Simulation summary

Compound & Space group & Case & Method & Remark & Result \\
\hline
Ti$_2$MnS$_4$ & C2/m & P = 2 GPa & PBEsol+DMFT & - & largest lasting moment of a d shell in the paramagnet 3.255 μB; largest instantaneous moment of a d shell 3.485 μB \\
Ni$_2$Te & Cmcm & - & PBEsol+DMFT & - & largest lasting moment of a d shell in the paramagnet 0.202 μB; largest instantaneous moment of a d shell 1.024 μB; mass enhancement of the quasiparticles 1.701 \\
Bi$_4$CrTe$_7$ & C2/m & ε$_{biax}$ = +1.6% in the (010) plane, all other strains zero & PBEsol+DMFT & - & largest lasting moment of a d shell in the paramagnet 4.046 μB; largest instantaneous moment of a d shell 4.162 μB \\
Ni$_5$Mn$_4$ & I4/mmm & - & PBEsol+DMFT & not the ground state & largest lasting moment of a d shell in the paramagnet 3.233 μB; largest instantaneous moment of a d shell 3.464 μB \\
Sn$_3$NbS$_5$Se$_3$ & Cm & - & PBEsol+DMFT & - & largest lasting moment of a d shell in the paramagnet 0.307 μB; largest instantaneous moment of a d shell 1.668 μB; mass enhancement of the quasiparticles 1.126 \\
CrCaO$_2$ & P4/mmm & fixed CaCuO$_2$ cell & PBEsol+DMFT & - & largest lasting moment of a d shell in the paramagnet 3.725 μB; largest instantaneous moment of a d shell 3.814 μB \\
AlZn$_2$Nb & P4/mmm & - & PBEsol+DMFT & - & largest lasting moment of a d shell in the paramagnet 0.072 μB; largest instantaneous moment of a d shell 1.716 μB; mass enhancement of the quasiparticles 1.080 \\
CoCr$_8$ & I4/mmm & - & PBEsol+DMFT & - & largest lasting moment of a d shell in the paramagnet 0.770 μB; largest instantaneous moment of a d shell 1.961 μB; mass enhancement of the quasiparticles 1.605 \\